orthorhombic Be4CdTe5 (No. 31), H(i) center; the study of a defect (r2SCAN+rVV10, against HSE06's band edges); defect formation energy at mid-gap under the most favorable growth conditions: 1.42 eV
cubic lanthanum zirconium oxide (No. 227), Cu(i) center; the study of a defect (r2SCAN, against HSE06's band edges); defect formation energy at mid-gap under the most favorable growth conditions: 2.23 eV; copper interstitial defect formation energy relative to the pure element, with the Fermi level at midgap: 2.23 eV
Ca4SnSe4S (C2/m), interstitial H; the study of a defect (r2SCAN, against HSE06's band edges); defect formation energy at mid-gap under the most favorable growth conditions: 1.73 eV
monoclinic InHgK3TeS3 (No. 14), V(Te) center; the study of a defect (r2SCAN, against HSE06's band edges); defect formation energy at mid-gap under the most favorable growth conditions: 0.72 eV
Cu2MgGeTe4 (I-42m), interstitial H; the study of a defect (r2SCAN+rVV10, against HSE06's band edges); defect formation energy at mid-gap under the most favorable growth conditions: 1.79 eV
Cu3SbSe3 (Pnma), interstitial H; the study of a defect (r2SCAN, against HSE06's band edges); defect formation energy at mid-gap under the most favorable growth conditions: 1.53 eV
wollastonite (monocalcium silicate) (No. 2), H(i) center; the study of a defect (r2SCAN, against HSE06's band edges); defect formation energy at mid-gap under the most favorable growth conditions: 1.07 eV
Li2Be2O3 (P43212), O vacancy; the study of a defect (r2SCAN, against HSE06's band edges); defect formation energy at mid-gap under the most favorable growth conditions: 0.95 eV